First-principles data

| Formula | Space group | System | Functional | Remark | Result |
|---|---|---|---|---|---|
| wurtzite GaN with Y on 33.3% of the cation sites | - | (0001) film at 0% biaxial strain, one quasi-random Ga32Y16N48 cell, single domain | r2SCAN | the same calculation in r2SCAN+rVV10 missed its lab check | effective d$_{33}$ of a film clamped by its substrate, along the film normal 8.46 pm/V |
| a-InGaZnO (In:Ga:Zn = 10:1:1) | - | O atom (neighbours In at 2.11 Å (which has 3 O), In at 2.19 Å (6 O), In at 2.21 Å (6 O), In at 2.33 Å (6 O); 3.4 Å from the defect) at an O vacancy (charge +1; the missing O was bonded to 3 In and 1 Zn; nearest metals In at 2.2 Å, In at 2.2 Å, Zn at 2.7 Å, In at 2.8 Å and Zn at 3.7 Å) | LAK on r²SCAN geometries | not checked against measurements; a learned potential made the glass; this form is never the stable one in HSE06 | isotropic component of the ¹⁷O hyperfine tensor -37.6 MHz; ¹⁷O hyperfine tensor eigenvalue closest to zero -27.6 MHz; intermediate-magnitude principal value of the ¹⁷O hyperfine tensor -27.9 MHz; largest-magnitude principal value of the ¹⁷O hyperfine tensor -57.4 MHz |
| a-InGaZnO (In:Ga:Zn = 1:1:2) | - | In atom (bonded to 5 O; 3.63 Å from the defect) at interstitial H (charge -1; as a hydroxyl; nearest metals Ga at 2.5 Å, Zn at 2.8 Å, In at 2.9 Å, Ga at 3.0 Å and Zn at 3.3 Å) | r2SCAN | not checked against measurements; a learned potential made the glass; metals trap two of the electrons, and in HSE06 such forms are almost never as stable as charge +1; includes a lasting rearrangement of the glass; without the cell's charged background, about 0.2 eV higher per unit of positive charge; with the core hole its sign may differ | initial-state ΔBE(In 1s) vs. the In mean in the defect-free film -0.07 eV; initial-state In 1s core-level binding energy shift relative to the same atom in the defect-free structure -0.01 eV |
| gas-phase reaction [V(NMe2)4]2 → 2 V(NMe2)4 | - | - | ωB97M-V//PBE0-D3(BJ) | not checked against measurements; a ground state's spin is unsure; the dimer is a loose pair | ΔH$_{diss}$(298 K) 20.2 kJ mol⁻¹; reaction Gibbs energy, Δ$_{r}$G, at T = 298 K and p = 1 bar -31 kJ mol⁻¹; reaction Gibbs energy, Δ$_{r}$G, at T = 500 K and p = 1 bar -69 kJ mol⁻¹; reaction Gibbs energy, Δ$_{r}$G, at T = 700 K and p = 1 bar -106 kJ mol⁻¹ |
| non-crystalline Ga-Zn oxide of metal composition Ga:Zn = 1:5 | - | O vacancy (charge +1; the missing O was bonded to 4 Zn; nearest metals Zn at 1.8 Å, Zn at 1.9 Å, Zn at 2.4 Å, Zn at 3.0 Å and Zn at 3.1 Å) | LAK on r²SCAN geometries | not checked against measurements; a learned potential made the glass; this form is never the stable one in HSE06 | standard deviation of the full EPR spectrum due to In, Ga and H hyperfine splittings 0.4 mT; overall ESR hyperfine broadening from In, Ga and H nuclei (standard deviation σ, single dominant nucleus excluded) 0.2 mT; participation ratio P of the spin distribution (~150-atom cell, whole cell = 1) 0.061 |
| gaseous Al(CH3O)Cl2 | - | 10 Pa in 100 Pa of N2 | unimolecular rate theory on r²SCAN-D4//PBE0-D3(BJ) | the same calculation in ωB97M-V missed its lab check on main-group rates | log10(k$_{tot}$/s⁻¹) for one-step unimolecular decomposition at 100 °C -13.6; log10(k$_{tot}$/s⁻¹) for one-step unimolecular decomposition at 200 °C -7.4; log10(k$_{tot}$/s⁻¹) for one-step unimolecular decomposition at 300 °C -3.7; log10(k$_{tot}$/s⁻¹) for one-step unimolecular decomposition at 400 °C -1.2; T at which k$_{uni}$,tot = 0.01 s⁻¹ (one-step decomposition) 365 °C |
| HfO$_{4}$Zr | Pc | Mg$_{Hf}$, net spin 0 μB at charge 0 and 1 μB at charge -1 | HSE06 | the same atoms are lower as another defect; one charge is never the lowest (negative U); one vibration describes it poorly; such values missed their lab check | effective vibrational quantum ħΩ at charge 0 along the generalized coordinate Q between charge states 0 and -1 78 meV; effective vibrational quantum ħΩ at charge -1 along the generalized coordinate Q between charge states 0 and -1 34 meV |
| SiH$_{4}$* dissociation to SiH$_{3}$* + H* on Si-terminated RhSi(011), a MnP-type structure indexed with b < a < c | - | - | RPBE//rev-vdW-DF2 | - | transition-state level on the energy profile, with the gas-phase reactant as zero 0.19 eV |
| single gas-phase pair of neutral Mn and Ge atoms | - | lowest electronic state found, head-on collision, by centre-of-mass energy | scalar-relativistic PBE0 | not checked against measurements | r$_{min}$ at 1000 eV 0.538 Å; r$_{min}$ at 3000 eV 0.3809 Å |
| a polycrystalline hcp Ru interconnect line with a 1 nm nonconducting liner | - | trench twice as deep as wide, 295 K, diffuse walls, grain length three times the conductor's width | LAK + a Boltzmann-Landauer line model | not checked against measurements; some of the line model's inputs missed their lab checks; the functionals differ widely on the bulk resistivity; the grain boundaries' resistance may not be converged | resistance per length, 12 nm wide trench 622 Ω/μm |
| F/Si(100)-(2×1) (two F per dimer, one on each atom) | - | recoil ejection of F from the surface, kick 25° from the outward normal at a random open azimuth to the F atom, which has 1 F-Si bond to the surface and is outermost, 1.18 nm² cell at 0 K | RPBE on r²SCAN geometries | the same calculation in r2SCAN missed its lab check on differences between elements' cohesive energies | energy to remove a neutral F atom to infinity without relaxation 5.50 eV |
| Hf in place of Zr at the head-to-tail 90° domain wall on (011) in polar orthorhombic (Pca21) Hf0.5Zr0.5O2 | - | a twin that exchanges b and c, by the operation (a,c,b), cations ordered in planes that alternate along a, charge 0, defect at (0.5, 0.5, 0) of the non-polar parent's cell, one defect per 75 Å² of wall | r²SCAN+rVV10 | not checked against measurements | E$_{bind}$ (defect–wall, positive when attractive) -0.004 eV; abs(E$_{domain}$ 1 − E$_{domain}$ 2) of the defect 0.002 eV |